First-principles data

We ran transition-state theory on ωB97M-V//r²SCAN+rVV10 on the reaction O-[C5H13O2Si]* + Ru(EtCp)(dmpd) → O-Ru(EtCp)* + [C5H13O2Si]dmpd (Ru(EtCp)(dmpd) = (2,4-dimethylpentadienyl)(ethylcyclopentadienyl)ruthenium) at a full inhibitor layer of trimethoxy(propyl)silane (bound by Si(nPr)(OMe)3 + H* → SiC5H13O2* + CH4O; 2.8 per nm²), less one molecule per cell, on amorphous SiO2 with 4.1×10¹⁴ OH/cm² (10 Pa gas pressure, 1.45 nm² cell) (remark: not checked against measurements; a higher saddle may lie on the way; from a constrained structure, not a true saddle; one patch of a glass that a learned potential made; the separated products may be too high; the slab has a lower form; with estimated vibrations) and found that its lg(r_net / s⁻¹) per site, competing pathways excluded, T = 150 °C is -29.0, its lg(r_net / s⁻¹) per site, competing pathways excluded, T = 250 °C is -22.8 and its lg(r_net / s⁻¹) per site, competing pathways excluded, T = 350 °C is -18.8.